First-principles data

Cs3Ag2PuCl9 (P-3m1) / r2SCAN+rVV10 / formation energy -1.90 eV/atom